compound  space group  system  method  density of states within about 0.4 eV of the Fermi energy [states/eV per atom]
Cr  Pm-3n  Pb(Cr) defect (14-fold site), sublattice concentration 1/32  MS-PBEl  0.778